Computed values

formula & symmetry & method & remark & directional harmonic mean hole mass ⟨1/m$_h$*⟩⁻¹ [mₑ] \\
\hline
tetragonal RbAlO$_2$ & I$\bar{4}$2d & LDA & - & 1.686 \\
cubic Ca$_2$TiPbO$_6$ & Fm$\bar{3}$m & mBEEF & - & 1.251 \\
rhombohedral Ag$_5$H$_4$F & R$\bar{3}$m & r²SCAN & - & 0.257 \\
tetragonal ordered Sc$_{0.5}$In$_{0.25}$Al$_{0.25}$N & P4mm & MGGAC & - & 0.614 \\
cubic CaMgSi & F$\bar{4}$3m & TPSS & doubtful & 1.101 \\
cubic NaBaHgAs & F$\bar{4}$3m & TASK & - & 0.581 \\
rhombohedral Mo$_3$Te$_5$Se & R3 & rMS-RPBEl & - & 0.593 \\
monoclinic SrBiSe$_3$ & C2/m & r²SCAN & - & 0.352 \\